Q: What does HISS + one-dimensional multiphonon theory with HSE06 coupling give for an aluminum-on-hafnium substitution (Al$_{Hf}$) in m-hafnia (total magnetization (μB): 2 for q = +1, 1 for q = 0) (remark: the same atoms are lower as another defect; the host also self-traps holes; near or past the s-wave limit, so it only shows fast capture; such values missed their lab check badly, and real capture can be far faster)?
A: The direct MPE hole capture cross section at 300 K (initial charge 0) is 9e-15 cm².

Task: estimate the DD-r²SCAN + one-dimensional multiphonon theory with HSE06 coupling result for the vacancy–gallium complex (V$_{C}$–Ga$_{Si}$) in 4H-silicon carbide [P6$_{3}$mc] (Si on h and C on k, m = 1 μB at charge 0, m = 0 μB at charge -1, q = 0 in a metastable configuration) (remark: a lower electronic state was found; such values missed their lab check badly, and real capture can be far faster).
Answer: direct multiphonon electron capture cross-section at 300 K, charge state 0 2.2e-16 cm²

Q: What does HSE06 + one-dimensional multiphonon theory give for a zinc vacancy (V$_{Zn}$) in InGaZnO$_{4}$ (IGZO) [P2/m] (ordered-cation model, N↑ − N↓ equivalent to 1 μB at q = +1 and 0 μB at q = 0) (remark: one charge is never the lowest (negative U); the carrier changes its orbital on the way; from an extrapolated curve; such values missed their lab check badly, and real capture can be far faster)?
A: The direct MPE hole capture cross section at 300 K (initial charge 0) is 1.6e-14 cm², the direct MPE hole capture cross section at 150 K (initial charge 0) is 2.6e-14 cm², the direct MPE hole capture cross section at 450 K (initial charge 0) is 1.1e-14 cm², the direct multiphonon rate coefficient for hole capture at T = 300 K into the defect with initial charge q = 0 is 1.3e-07 cm³/s and the local Arrhenius activation energy of the cross-section for capturing a hole at charge 0, near 300 K is -0.02 eV.

Q: What does r²SCAN + one-dimensional multiphonon theory with HSE06 coupling give for a rhenium-on-silicon substitution (Re$_{Si}$) in beta-silicon nitride (total magnetization (μB): 1 for q = 0, 0 for q = -1) (remark: other routes probably dominate; such values missed their lab check badly, and real capture can be far faster)?
A: The direct multiphonon electron capture cross-section at 300 K, charge state 0 is 9.8e-24 cm².